[rev-vdW-DF2] α-cristobalite SiO2(101) with a single-silanol density of 4.9 nm⁻², band of the symmetric N-C stretch of CH3 bonded to N (3 modes per cell) at the reacting site before the step O-Mo(NMe2)3* → O-MoH(NMe2)2* + MeN=CH2 (earlier: Mo(NMe2)4 binds at O-H and loses NMe2 as HNMe2), A_cell = 1.6 nm² (remark: such values missed their lab check in r2SCAN+rVV10): intensity-weighted mean harmonic frequency = 910 1/cm
[HSE06-D3(BJ)//r²SCAN+rVV10] pristine (0001) facet of β-phase Si3N4, etch step ClF3(g) → ClF (on 1 Si) + 2 F (each on 1 Si) (ClF3 breaking its Cl-F bond), 1.50 nm² slab model (remark: not checked against measurements; its electronic state is in doubt; the surface is metastable, as it has a lower form): reaction energy ΔEr (product relative to isolated reactants) = -7.90 eV
[r2SCAN] an extra Rh atom in amorphous sp²-bonded BN, charge -1, mean over cells' lowest sites (remark: this method missed its lab check; the glass is a bond-switching model): shortest Rh–X distance (X = any atom) = 1.99 angstrom
[r2SCAN] amorphous In-Ga-Zn oxide (In:Ga:Zn = 3:1:1), In atom (bonded to 5 O; 3.98 Å from the defect) at an O vacancy with one H 3.9 Å away (charge -1; as H on metal; the missing O was bonded to 2 In and 1 Zn; the metals nearest to the vacant site are Ga at 1.1 Å, Zn at 1.8 Å, Zn at 2.0 Å, In at 3.3 Å and Zn at 3.4 Å) (remark: not checked against measurements; a learned potential made the glass; it may ionize in a larger cell; metals trap two of the electrons, and in HSE06 such forms are almost never as stable as charge +1; without the cell's charged background, about 0.2 eV higher per unit of positive charge; with the core hole its sign may differ): In 1s binding energy shift in the initial-state approximation, relative to the In mean in the pristine film = 0.34 eV, ΔEB(In 1s, initial state) with respect to the same site in the defect-free cell = 0.02 eV
[r²SCAN+rVV10] polar α-In2Se3-type monolayer In2Te3 covered with a monolayer of HfSe2, commensurate 2×2/√3×√3 heterobilayer, twist angle 30°, strain applied to the polar layer, whose dipole points away from HfSe2 on its 6-fold coordinated face (remark: not checked against measurements): interlayer BE = 13.27 meV/Å^2, interlayer separation measured between the facing planes of atoms = 3.540 angstrom, vacuum-to-vacuum electrostatic potential step (top minus bottom) = -1.054 V, number of electrons transferred per unit area from the polar layer to HfSe2 = 1.41 ×10¹² cm⁻²
[optB86b-vdW on r²SCAN geometries] hexagonal TaSi2 (P6_222), Cd impurity, element-rich limits at μi = μi(pure element) or where a vacancy formation energy reaches zero, other compounds neglected (remark: not checked against measurements): activation energy for interstitial diffusion at equilibrium under Ta-rich conditions, referenced to the most stable site = 5.80 eV, activation energy for interstitial diffusion at equilibrium under Si-rich conditions, referenced to the most stable site = 5.12 eV
[r2SCAN] 2H-MoS2, P(S)–Cl(S) center, 2H, expt. lattice, 0 charge state (remark: such values missed their lab check, which had only other elements): initial-state chemical shift of the Mo 3d binding energy with respect to the defect-free host, averaged over 3 atoms located 1.8 Å from the center of the defect = -0.07 eV, initial-state chemical shift of the S 2p binding energy with respect to the defect-free host, averaged over 11 atoms located 3.5 Å from the center of the defect = 0.01 eV
[RPBE//r²SCAN+rVV10] hydroxylated β-Ga2O3(010) surface (5.8 terminal OH nm⁻², 5.8 bridging OH nm⁻²), reaction OH* + AcOH → OAc* + H2O (surface group's replacement), lateral cell area of 1.37 nm² (remark: not checked against measurements): activation barrier relative to the adsorbed state = 0.02 eV, ETS relative to separated reactants = -0.24 eV, reverse reaction barrier relative to the adsorbed product state = -0.01 eV, overall activation energy, largest rise from any state to a later one, with desorption included = 0.03 eV
[r2SCAN] Ti-substituted Pca2₁ Hf0.75Zr0.25O2, 6.25% of cation sites, fully relaxed, single Hf23Zr7Ti2O64 SQS (remark: not checked against measurements): mean optical dielectric constant = 4.91
[r²SCAN+rVV10] clean ZnO(10-10) (wurtzite), reaction InMe3 → InMe2* + Me* (dissociative adsorption), lateral cell area of 1.34 nm² (remark: not checked against measurements): precursor-state adsorption energy before reaction (negative = bound) = -1.92 eV, ΔE_rxn from the separated reactants to the product = -2.08 eV
[optB88-vdW//rev-vdW-DF2] O3 on acac-precovered Ru(10-15) (1.8 acac/nm²), 1.69 nm² cell, acac: acetylacetonate (remark: the same calculation in rev-vdW-DF2 missed its lab check on clean surfaces; the program warned about an electronic state; includes a transfer of charge that depends on the cell, and is probably overstated; an adsorbed state may be short-lived; only a state on top of the layer, and a chemisorbed one may have been missed; it may split as it lands): Ead (negative = bound) = -0.83 eV
[PBEsol] adsorbed Co monomer on compressively strained Rh(111) (3%, biaxial) (remark: the same calculation in r2SCAN+rVV10 missed its lab check on metal adatoms): Ead, free-atom reference (negative for exothermic adsorption) = -4.245 eV
[LAK on r²SCAN geometries] Ge-doped AlSb (F-43m, 2.7×10²⁰ cm⁻³, 1.56% of Al sites substituted), periodically arranged neutral impurities, cell dimensions from r2SCAN+rVV10 for the undoped crystal, no spin-orbit interaction (remark: not checked against measurements): germanium character of the conduction band edge = 2.4 %, minority-spin CBM minus majority-spin CBM = 0.016 eV
[r²SCAN+rVV10] CdTe, point defect Pd(Cd): palladium Bader net charge at a total defect charge of +1 = 0.03 e, palladium Bader net charge at a total defect charge of 0 = -0.01 e, palladium Bader net charge at a total defect charge of -1 = -0.11 e, palladium Bader net charge at a total defect charge of -2 = -0.29 e
[HSE06] alpha-Al2O3 (R-3c), point defect Pt(i), charge -1, spin 1/2, about C1 symmetry, nucleus: O with 3 Al at 1.78 to 1.89 Å and 1 Pt at 2.24 Å, 2.24 Å from the atom with the most spin (remark: this charge is never the stable one): smallest-magnitude principal value of the ¹⁷O hyperfine tensor = -116 MHz, principal component of A(¹⁷O) with the second-largest magnitude = -116 MHz, largest-magnitude principal value of the ¹⁷O hyperfine tensor = -168 MHz, core spin-polarisation contribution to A_iso(¹⁷O) = 12.8 MHz
[ωB97M-V//r²SCAN+rVV10] surface-fluorinated monoclinic HfO2(-111) (F coverage: 18.3 atoms/nm²), reaction Hf(hfac)2* + F* + Hhfac(g) → Hf(hfac)3* + HF(g) at a top Hf atom (originally bonded to 6 F; already out on the surface, 6.3 Å from its lattice site), reconstructed surface, 1.31 nm² cell (remark: not checked against measurements; crowded by its periodic images; the surface has many rebuilt forms, and lower ones may exist; the surface is metastable, as it has a lower form): reaction energy for uptake of the ligand = 0.28 eV